DFT results

Formula; Symmetry; Case; Functional; Result
orthorhombic YMg₄Pd; Cmcm, orthorhombic; (0 0 1) surface; r²SCAN; surface energy 0.96 J/m2
dirhodium trioxide(II); -; -; r²SCAN; net moment 0.00 μB/atom